DFT results

* Ga-Zn-O in the amorphous phase (Ga:Zn at. ratio 1:2), Zn atom (bonded to 3 O; to 4 O without the defect; 1.85 Å from the defect) at an O vacancy with one H 3.9 Å away (charge -1; as H on metal; the missing O was bonded to 1 Ga and 3 Zn; the metals nearest to the vacant site are Zn at 1.5 Å, Zn at 1.6 Å, Zn at 1.8 Å, Zn at 2.0 Å and Zn at 3.3 Å): r²SCAN (remark: not checked against measurements; a learned potential made the glass; metals trap two of the electrons, and in HSE06 such forms are almost never as stable as charge +1; without the cell's charged background, about 0.2 eV higher per unit of positive charge; with the core hole its sign may differ) Zn 1s BE shift (initial state only) vs. mean Zn BE of the defect-free film 0.55 eV, Zn 1s BE shift (initial state only, same atom, defective minus pristine) 0.80 eV
* In-Zn-O in the amorphous phase (In:Zn at. ratio 1:3), Zn atom (bonded to 4 O; 3.63 Å from the defect) at an O vacancy (charge +2; the missing O was bonded to 1 In and 2 Zn; nearest metals Zn at 2.2 Å, In at 2.2 Å, Zn at 2.2 Å, Zn at 2.5 Å and Zn at 2.8 Å): r²SCAN (remark: not checked against measurements; a learned potential made the glass; without the cell's charged background, about 0.2 eV higher per unit of positive charge; with the core hole its sign may differ) Zn 1s BE shift (initial state only) vs. mean Zn BE of the defect-free film -0.34 eV, Zn 1s BE shift (initial state only, same atom, defective minus pristine) -0.10 eV
* amorphous In-Ga-Zn oxide (In:Ga:Zn = 1:2:1), Zn atom (bonded to 3 O; 3.60 Å from the defect) at interstitial H (charge -1; as a hydroxyl; nearest metals Zn at 2.5 Å, Zn at 2.5 Å, Ga at 2.6 Å, Ga at 2.6 Å and Ga at 2.9 Å): r²SCAN (remark: not checked against measurements; a learned potential made the glass; metals trap two of the electrons, and in HSE06 such forms are almost never as stable as charge +1; includes a lasting rearrangement of the glass; without the cell's charged background, about 0.2 eV higher per unit of positive charge; with the core hole its sign may differ) Zn 1s BE shift (initial state only) vs. mean Zn BE of the defect-free film 0.35 eV, Zn 1s BE shift (initial state only, same atom, defective minus pristine) 0.16 eV
* Ga-Zn-O in the amorphous phase (Ga:Zn at. ratio 1:1), Zn atom (neighbours O at 1.92, 2.11 and 2.14 Å; H at 1.57 Å; nearest metal Ga at 2.85 Å; 1.57 Å from the defect) at an O vacancy holding one H (charge -1; as H on metal; the missing O was bonded to 1 Ga and 2 Zn; nearest metals Zn at 1.5 Å, Zn at 2.1 Å, Ga at 2.7 Å, Ga at 2.9 Å and Ga at 3.4 Å): r²SCAN (remark: not checked against measurements; a learned potential made the glass; metals trap two of the electrons; without the cell's charged background, about 0.2 eV higher per unit of positive charge; with the core hole its sign may differ) Zn 1s BE shift (initial state only) vs. mean Zn BE of the defect-free film 0.63 eV, Zn 1s BE shift (initial state only, same atom, defective minus pristine) 0.46 eV
* amorphous mixed oxide of indium, gallium and zinc in the atomic proportions 3:1:1, Zn atom (bonded to 4 O; 3.88 Å from the defect) at an O vacancy (charge 0; the missing O was bonded to 2 In and 1 Ga; nearest metals In at 1.6 Å, Ga at 1.7 Å, In at 2.2 Å, In at 3.1 Å and Zn at 3.5 Å): r²SCAN (remark: not checked against measurements; a learned potential made the glass; with the core hole its sign may differ) Zn 1s BE shift (initial state only) vs. mean Zn BE of the defect-free film -0.37 eV, Zn 1s BE shift (initial state only, same atom, defective minus pristine) -0.05 eV
* In-Zn-O in the amorphous phase (In:Zn at. ratio 1:2), Zn atom (bonded to 4 O; 2.35 Å from the defect) at interstitial H (charge -1; as a hydroxyl; nearest metals Zn at 2.2 Å, Zn at 2.4 Å, Zn at 2.5 Å, In at 2.7 Å and In at 2.7 Å): r²SCAN (remark: not checked against measurements; a learned potential made the glass; metals trap two of the electrons, and in HSE06 such forms are almost never as stable as charge +1; includes a lasting rearrangement of the glass; without the cell's charged background, about 0.2 eV higher per unit of positive charge; with the core hole its sign may differ) Zn 1s BE shift (initial state only) vs. mean Zn BE of the defect-free film -0.12 eV, Zn 1s BE shift (initial state only, same atom, defective minus pristine) 0.12 eV
* amorphous Ga-Zn oxide (Ga:Zn = 5:1), Zn atom (bonded to 5 O; 3.19 Å from the defect) at an O vacancy with one H 2.9 Å away (charge -1; as H on metal; the missing O was bonded to 3 Ga; the metals nearest to the vacant site are Ga at 1.6 Å, Ga at 1.6 Å, Ga at 2.1 Å, Ga at 3.4 Å and Ga at 3.4 Å): r²SCAN (remark: not checked against measurements; a learned potential made the glass; metals trap two of the electrons; without the cell's charged background, about 0.2 eV higher per unit of positive charge; with the core hole its sign may differ) Zn 1s BE shift (initial state only) vs. mean Zn BE of the defect-free film -0.36 eV, Zn 1s BE shift (initial state only, same atom, defective minus pristine) -0.09 eV
* In-Zn-O in the amorphous phase (In:Zn at. ratio 1:5), Zn atom (bonded to 4 O; 2.61 Å from the defect) at interstitial H (charge -1; as H on metal; nearest metals Zn at 1.6 Å, Zn at 1.6 Å, Zn at 2.6 Å, Zn at 2.7 Å and Zn at 2.9 Å): r²SCAN (remark: not checked against measurements; a learned potential made the glass; the structure isn't a minimum in HSE06; usually not the lowest form at this charge; includes a lasting rearrangement of the glass; without the cell's charged background, about 0.2 eV higher per unit of positive charge; with the core hole its sign may differ) Zn 1s BE shift (initial state only) vs. mean Zn BE of the defect-free film 0.14 eV, Zn 1s BE shift (initial state only, same atom, defective minus pristine) 0.19 eV